Task: estimate the HSE12 result for AlInN₄Sc₂(1 1 0) surface (space group P4/mmm, no. 123) (slab thickness = 8.9 Å).
Answer: E_vac − E_VBM 4.58 eV